First-principles data

PBEsol predicts that substitutional Ni on the Fe site (NiFe) in RuFeIr6 (space group P4/mmm) (1/4 substitution) (remark: doubtful: the cells may be in different spin or electronic states, so their differences needn't come from the stated change) has a substitution energy of 0.2 eV.
PET-OMat-S (machine-learned potential) gives the neutral Al vacancy (VAl) (next to 8 Al and 4 Cu) in TiCuAl6 (space group P4/mmm) (32-atom cell, chemical potentials of the pure elements) a formation energy E_f of 0.6 eV.
PBEsol predicts that Co substituting for Cu in CuAl6 (space group I4/mmm) (1 in 5) has a substitution energy of -0.9 eV.
PET-MAD-S 1.6 (machine-learned potential) predicts that ordered Hf0.5Zr0.5Pd2In (11-20) (space group P-6m2) (4.5 Å slab) has a surface energy γ of 1.5 J/m².